First-principles data

When Na₂AuBr (Fm3̄m) is calculated with PET-MAD-S 1.6 (machine-learned potential), the average volume per atom is 24.2 Å³ per atom.